Simulation summary

When an O atom (bonded to 4 Ga at 1.86 to 2.13 Å) in amorphous Ga2O3 (defect-free, quenched sample 1) is calculated with r²SCAN (remark: such values missed their lab check; a learned potential made the glass), the C_Q (e²qQ/h) of ¹⁷O is 3.06 MHz and the η (EFG) is 0.68. When the polar Pca2₁ phase of Hf₀.₅Zr₀.₅O₂ with 6.25 cat.% Gd and compensating vacancies on 1.56% of O sites ((001) thin film under -1% epitaxial strain, equal biaxial, one Hf₁₅Zr₁₅Gd₂O₆₃ SQS supercell, single-domain, Cartesian 1 along the longest lattice vector of the polar cell, 3 along +P with fluorite as the zero of polarization) is calculated with GGA-PBEsol (remark: not checked against measurements), the d33,f along the film normal is -3.11 pm/V. We ran r2SCAN on r2SCAN+rVV10 geometries on the reaction Si-H + H2S → Si-SH + H2 of one molecule with one Si-H bond in hydrogenated amorphous silicon nitride (SiN:H) with 20% H (modelled as Si44N62H26) (at one 1.48 Å bond picked as typical, with the attacked Si bonded to 1 H and 3 N, and the leaving H to 1 Si) (remark: barely checked against measurements; the glass is a bond-switching model; probably about 0.2 eV too low, to judge by coupled cluster on molecules) and found that its transition-state energy relative to the gas-phase molecule and pristine glass is 2.34 eV and its Ea (from the molecule's lowest state next to the bond) is 1.31 eV. We ran HSE06+rVV10 on r2SCAN+rVV10 geometries on one W atom on free-standing monolayer 1H-MoS2 with two neighbouring S vacancies in the upper face (where it lands from above, in a periodic sheet of 79 atoms) and found that its HOMO energy relative to the vacuum level on the atom's side is -5.67 eV and its lowest unoccupied level relative to vacuum on the atom side is -4.47 eV. We ran rev-vdW-DF2 on r2SCAN+rVV10 geometries on one Sc atom on free-standing graphene with a hexavacancy (one ring removed) (remark: the same calculation in r2SCAN+rVV10 missed its lab check) and found that its binding energy at the most stable site, relative to the free atom (positive = bound) is 9.55 eV and its energy of the lowest-energy site referenced to the adatom on the pristine sheet is -8.00 eV. We ran r2SCAN+rVV10 on Fe_4/graphene (adsorbed without reacting with the surface) (remark: this method missed its lab check) and found that its energy of the heaped or upright form less the flat-lying form is -0.76 eV. When cation-codoped polar orthorhombic HfO₂ containing La (6.25% of cation sites) and Nb (6.25% of cation sites) (fully relaxed, single Hf₂₈La₂Nb₂O₆₄ SQS) is calculated with GGA-PBEsol, the mean static dielectric constant at fixed strain is 24.8, the static dielectric constant for E ∥ a (long axis), clamped cell is 21.9, the static dielectric constant along b at fixed strain is 27.7 and the εc at fixed strain (static, polar axis) is 25.0. When a F substitutional on O in rock-salt magnesia (defect charge of +1) is calculated with r²SCAN (remark: such values missed their lab check), the initial-state contribution to the O 1s XPS binding-energy shift from the pristine crystal, averaged over 9 atoms 2.9 Å from the defect centre is 0.49 eV.